clean monoclinic HfO2(-111) surface, surface Hf atom (bonded to 6 O and H, and to C of the adsorbate; 1.5 Å below the adsorbate-free surface's top heavy atom) beside intact adsorbed HfCp(NMe2)3, at a coverage of 0.76/nm²
functional: HSE06 ΔSCF on r2SCAN+rVV10 geometries
remark: its lab check passed, but had no case like this; less sure for a transition metal in a compound
core-level Hf 4f7/2 binding-energy shift (relative to the substrate's own line): 0.05 eV

OH-terminated α-cristobalite SiO2(101) bearing 4.9 single Si–OH groups per square nanometer, Hf atom (in C6H20HfN3O3Sn; bonded to 2 O and 3 N) of the adsorbed product of the step Sn-O-H* + Hf(NMe2)4 → Sn-O-Hf(NMe2)3* + HNMe2 (earlier: SnCl4 binds at O-H and loses Cl as HCl, then H2O replaces the grafted group's Cl with OH, releasing HCl (three times)), at a coverage of 0.61/nm²
functional: PBEsol ΔSCF on r2SCAN+rVV10 geometries
remark: not checked against measurements; the product may have lower forms; less sure for a transition metal in a compound
core-level Hf 4f7/2 binding-energy shift (relative to Hf bonded to 4 N in gaseous Hf(NMe2)4): 1.33 eV

bare (100) face of TiN, Hf atom (in C9H24HfN3; bonded to 3 N, and to N of the surface) of the adsorbed product of the step Hf(NEtMe)4 → Hf(NEtMe)3* + NEtMe*, at a coverage of 0.86/nm²
functional: r2SCAN ΔSCF on r2SCAN+rVV10 geometries
remark: not checked against measurements; the product may have lower forms; less sure for a transition metal in a compound
core-level Hf 4f7/2 binding-energy shift (relative to Hf bonded to 4 N in gaseous Hf(NEtMe)4, after adding the adsorbate-free surface's work function): -1.66 eV
initial-state part of the Hf 4f7/2 shift (relative to Hf bonded to 4 N in gaseous Hf(NEtMe)4, after adding the adsorbate-free surface's work function): 0.87 eV
final-state (screening) part of the Hf 4f7/2 shift (relative to Hf bonded to 4 N in gaseous Hf(NEtMe)4, after adding the adsorbate-free surface's work function): -2.53 eV

bare W(110) slab, Hf atom (in C10H10Hf; bonded to 8 C, and to 4 W of the surface) of reacted HfCp2Me2 (split into C10H10Hf (on W) and 2 × CH3 (on W)), at a coverage of 0.88/nm²
functional: r2SCAN ΔSCF on r2SCAN+rVV10 geometries
remark: not checked against measurements; other products may be lower; less sure for a transition metal in a compound
core-level Hf 4f7/2 binding-energy shift (relative to Hf bonded to 12 C in gaseous HfCp2Me2, after adding the adsorbate-free surface's work function): -1.25 eV
initial-state part of the Hf 4f7/2 shift (relative to Hf bonded to 12 C in gaseous HfCp2Me2, after adding the adsorbate-free surface's work function): 1.59 eV
final-state (screening) part of the Hf 4f7/2 shift (relative to Hf bonded to 12 C in gaseous HfCp2Me2, after adding the adsorbate-free surface's work function): -2.84 eV

Si(100)-(2×1) with every dimer capped by one OH and one H, the OH groups aligned on one side of the row, Hf atom (in C9H24HfN3; bonded to 3 N, and to O of the surface) of the adsorbed product of the step O-H* + Hf(NEtMe)4 → O-Hf(NEtMe)3* + HNEtMe, at a coverage of 0.85/nm²
functional: HSE06 ΔSCF on r2SCAN+rVV10 geometries
remark: not checked against measurements; the product may have lower forms; less sure, as electrons probably drifted into a level that the hole pulls down; less sure for a transition metal in a compound
core-level Hf 4f7/2 binding-energy shift (relative to Hf bonded to 4 N in gaseous Hf(NEtMe)4): -0.06 eV

β-Si3N4(0001) surface with 6.0 OH and 6.0 NH groups per nm², Hf atom (bonded to 4 Cl, and to O of the surface) of intact adsorbed HfCl4, at a coverage of 0.67/nm²
functional: HSE06 ΔSCF on r2SCAN+rVV10 geometries
remark: not checked against measurements; the surface is metastable, as it has a lower form; a bond of the surface opens; less sure for a transition metal in a compound
core-level Hf 4f7/2 binding-energy shift (relative to Hf bonded to 4 Cl in gaseous HfCl4): -1.38 eV

Ru(0001), with a quarter layer of O in hcp hollows (2×2), Hf atom (bonded to 3 N and 5 C, and to O of the surface) of intact adsorbed HfCp(NMe2)3, coverage 0.99 per nm²
functional: PBEsol ΔSCF on r2SCAN+rVV10 geometries
remark: not checked against measurements; less sure for a transition metal in a compound
core-level Hf 4f7/2 binding-energy shift (relative to Hf bonded to 3 N and 5 C in gaseous HfCp(NMe2)3, after adding the adsorbate-free surface's work function): 0.55 eV

bare Co(0001) slab, Hf atom (bonded to 4 Cl, and to 3 Co of the surface) of intact adsorbed HfCl4, at a coverage of 1.19/nm²
functional: RPBE ΔSCF on r2SCAN+rVV10 geometries
remark: not checked against measurements; about the mean of a spin-split line; less sure for a transition metal in a compound
core-level Hf 4f7/2 binding-energy shift (relative to Hf bonded to 4 Cl in gaseous HfCl4, after adding the adsorbate-free surface's work function): -3.64 eV